Simulation summary

formula & symmetry & functional & bulk modulus B [GPa] \\
\hline
C17H23 & P-3 & r2SCAN+rVV10 & 34 \\
Ca3 N1 Te1 & Pm3̄m & DFT (r2SCAN) & 55 \\
Ga1 Mg2 Rh1 & Fm3̄m & DFT (r2SCAN) & 93 \\
F6 Li2 V1 & P1̄ & r2SCAN+rVV10 & 49 \\